Computed values

ZrNiGe (P4/nmm, no. 129), Ge-site As, sublattice concentration 1/8 / PBEsol / density of states within about 0.4 eV of the Fermi energy 0.547 states/eV per atom
SrCo2Ga2 (I4/mmm), (100) surface, 4.1 Å film / HSE06 (remark: doubtful: it includes the strain energy of another functional's geometry) / surface formation energy 0.48 J m-2
YSc4N5 (I4/m, no. 87) / r2SCAN / volume 12.1 Å3/atom
IrB (Cmcm), (100) surface, 10.1 Å film / LDA / density of states within about 0.2 eV of the Fermi energy 0.299 states/eV per atom
BaThSb2 (R-3m), (11-20) surface, 9.2 Å film / HISS / calculated smallest direct gap 1.027 eV
Sc4FeCoSi2Ge2 (Cm, no. 8) / HSE06 / volume 16.3 Å3/atom
Sr3Zn3Al (P-1, no. 2), neutral Zn-site vacancy (next to 2 Zn), 28-site supercell, all Δμ = 0 relative to the elemental phases / TM (remark: doubtful: it includes the strain energy of another functional's geometry) / E_f 0.59 eV
SrCuCl4 (I4/mcm, no. 140) / PBEsol / formation enthalpy -1.50 eV/atom